DFT results

rutile tin dioxide in P42/mnm, Zn_Sn–H_i pair, charge 0, spin 1/2, about C1 symmetry, nucleus: Sn with 6 O at 2.01 to 2.15 Å, 2.15 Å from the atom with the most spin by r2SCAN on HSE06 geometries (remark: the isotropic part lacks core polarization) -> ¹¹⁹Sn isotropic hyperfine parameter 151 MHz, anisotropic ¹¹⁹Sn hyperfine coupling constant b (A∥ = a + 2b) 5.50 MHz